{"compound": "Li2Ni2B", "space_group": "Pbam", "method": "r2SCAN", "net magnetic moment [μB per atom]": 0.00}
{"compound": "rhombohedral InSiS", "space_group": "R-3m", "method": "optB86b-vdW", "net magnetic moment [μB per atom]": 0.00}
{"compound": "tetragonal LaMg8", "space_group": "I4/mmm", "method": "r2SCAN", "net magnetic moment [μB per atom]": 0.00}
{"compound": "LaOs4B4", "space_group": "P42/n", "method": "r2SCAN", "net magnetic moment [μB per atom]": 0.00}
{"compound": "triclinic MgAl2Si10O24", "space_group": "P1", "method": "PBEsol", "net magnetic moment [μB per atom]": 0.00}
{"compound": "orthorhombic Nb3O7F", "space_group": "Cmmm", "method": "r2SCAN+rVV10", "net magnetic moment [μB per atom]": 0.00}
{"compound": "tetragonal LaInBi", "space_group": "P4/nmm", "method": "r2SCAN+rVV10", "net magnetic moment [μB per atom]": 0.00}
{"compound": "hexagonal Mn3Fe3SiBP", "space_group": "P-6", "method": "r2SCAN", "net magnetic moment [μB per atom]": 1.64}